{"formula": "monoclinic C6H2KN3O7", "sg": "No. 11", "xc": "r2SCAN with spin–orbit coupling", "intrinsic conductivity per unit relaxation time (σ/τ) at T = 900 K [×10¹⁸ per Ω m s]": 4.6e-05}
{"formula": "Ca2IrC2", "sg": "P-3m1", "case": "193Ir Mössbauer spectrum", "xc": "DFT-r2SCAN", "ΔE_Q(Ir) [mm/s]": -10.32, "electric field gradient (EFG) V_zz at iridium nuclei [×10²¹ V/m²]": -66.9, "(V_xx − V_yy)/V_zz at the Ir site": 0.00}